Calculated properties

cubic ordered Cd0.25Zn0.75Te (space group #215); G₀W₀@r2SCAN; lifetime of electrons 15 eV above the conduction bottom by G0W0: 0.56 fs